DFT results

compound	space group	case	theory	remark	result	experiment
IrCo2NiAl4	R-3m	Zn substituting for Al (next to 6 Al, 4 Co, 3 Ir and 1 Ni), 1 in 16	PBEsol	-	density of states within about 0.4 eV of the Fermi energy 0.476 states/eV per atom; electron spin polarization in an energy window around E_F 7.59 %; cell spin magnetic moment 4.498 Bohr magnetons; maximum spin magnetic moment on a single atom 0.454 Bohr magnetons	-
Ag₂CuAl₂	R3m	neutral antisite Ag on the Cu sublattice, 35-atom cell	HLE17	-	density of states within about 0.4 eV of the Fermi energy 0.289 states/eV per atom	-
Ag₂Cu	P3̄m1	Li-on-Ag substitution (site 1 of 3), 1 in 24	r2SCAN+SOC	-	density of states within about 0.4 eV of the Fermi energy 0.272 states/eV per atom	-
θ-MnN	I4/mmm	-	PBEsol	-	density of states within about 0.4 eV of the Fermi energy 0.541 states/eV per atom; maximum spin magnetic moment on a single atom 2.764 Bohr magnetons	MnN (θ, tetragonally distorted rocksalt, I4/mmm): ordered moment 3.3 μB (for Mn, 298 K, neutron powder diffraction)
Pt₂AgSn₄	R3̄m	Ga-on-Sn substitution (4-fold site), 1 in 16	rev-vdW-DF2	-	density of states within about 0.4 eV of the Fermi energy 0.359 states/eV per atom	-
Ti₆Ga₂C	P4/mmm	-	PBEsol	-	density of states within about 0.4 eV of the Fermi energy 1.012 states/eV per atom	-
W₂TiHf₂N₅	Imm2	-	v2-sregTM	-	density of states within about 0.4 eV of the Fermi energy 0.345 states/eV per atom	-
Hf₂ZrNbN₄	P6̄m2	-	r2SCAN+SOC	-	density of states within about 0.4 eV of the Fermi energy 0.332 states/eV per atom	-
HfCo₅	F4̄3m	-	vdW-DF	-	density of states within about 0.4 eV of the Fermi energy 1.372 states/eV per atom; electron spin polarization in an energy window around E_F -67.10 %; maximum spin magnetic moment on a single atom 1.569 Bohr magnetons	-
Ti4Ga2CN	P-3m1	-	HSEsol	-	density of states within about 0.4 eV of the Fermi energy 0.297 states/eV per atom	-
Hf₄Ti₃N₇	R3m	C-on-N substitution (site 5 of 7), 4.76% C	TASK	-	density of states within about 0.4 eV of the Fermi energy 0.322 states/eV per atom	-
Sn2Pt3S3Se7	P3m1	-	HSE06	-	density of states within about 0.4 eV of the Fermi energy 0.089 states/eV per atom	-
AuAl7	Fm-3m	-	PBEsol	doubtful	density of states within about 0.4 eV of the Fermi energy 0.376 states/eV per atom	-
Nb₂CSb	R3̄m	-	HSE06	-	density of states within about 0.4 eV of the Fermi energy 0.515 states/eV per atom	-
Zn3GeSb4	I-42m	-	PBEsol	-	density of states within about 0.4 eV of the Fermi energy 0.459 states/eV per atom	-
La3PbC	R-3m	-	HSE06	-	density of states within about 0.4 eV of the Fermi energy 0.421 states/eV per atom	-